DFT results

Calculations on an unsupported 5-cation-layer Hf0.5Zr0.5O2 (111) slab cleaved from the monoclinic P21/c phase (layered Hf/Zr ordering, 3 adsorbed NH3 per face, 49 Å² surface cell) with r2SCAN+rVV10 (remark: not checked against measurements; sensitive to the arrangement of H; the k-mesh can miss a band edge) yield a two-surface average ionization energy (IE) of 4.50 eV, an EA (average of both surfaces) of 0.65 eV and a calculated E_gap (counting any surface states) of 3.85 eV.